Calculated properties

formula & symmetry & system & functional & result \\
\hline
CdAt$_2$ & P$\bar{3}$m1 & atomically thin sheet, 2-layer slab & HSE06+D3 & average distance from each atom to its closest neighbor 3.087 Å; separation of the outermost nuclei along the surface normal 10.81 Å; mean spacing of neighbouring layers 7.248 Å \\
FrNa$_2$SbS$_4$ & I$\bar{4}$2m & (100) slab, thickness t = 7.3 Å & hybrid DFT (HSE06) & average distance from each atom to its closest neighbor 2.570 Å; z$_{max}$ − z$_{min}$ of the slab's atomic positions 6.435 Å; smallest interatomic separation 2.306 Å \\
BeZnSe$_2$ & - & (010) slab, thickness ≈ 8 Å, indexed as {110} in the underlying cubic cell, Te substituted for the outermost Se & DFT-PBEsol & average distance from each atom to its closest neighbor 2.331 Å; separation of the outermost nuclei along the surface normal 6.433 Å; nearest-neighbor distance between a substituted site and the rest of the film 2.430 Å \\
NdZnAsO & P4/nmm & (101) surface, 3.6 Å film & DFT-PBEsol & average distance from each atom to its closest neighbor 2.277 Å; z$_{max}$ − z$_{min}$ of the slab's atomic positions 2.340 Å; smallest interatomic separation 2.169 Å \\
Hf$_2$Ti$_3$CN$_4$ & I4mm & (110) slab, thickness t = 8.7 Å & DFT (r2SCAN) & average distance from each atom to its closest neighbor 2.075 Å; z$_{max}$ − z$_{min}$ of the slab's atomic positions 6.731 Å; smallest interatomic separation 1.939 Å \\
MoSi$_3$C$_4$ & Cm & (010) slab, thickness t = 4.6 Å & DFT (r2SCAN) & average distance from each atom to its closest neighbor 1.837 Å; z$_{max}$ − z$_{min}$ of the slab's atomic positions 3.244 Å; smallest interatomic separation 1.779 Å \\
ZrRuFeSn & F$\bar{4}$3m & (110) slab, thickness t = 4.4 Å & DFT (r2SCAN) & average distance from each atom to its closest neighbor 2.580 Å; z$_{max}$ − z$_{min}$ of the slab's atomic positions 2.682 Å; smallest interatomic separation 2.534 Å \\
A15 W & - & (110) slab, thickness t = 8.0 Å & DFT (r2SCAN) & average distance from each atom to its closest neighbor 2.557 Å; z$_{max}$ − z$_{min}$ of the slab's atomic positions 6.678 Å; smallest interatomic separation 2.522 Å \\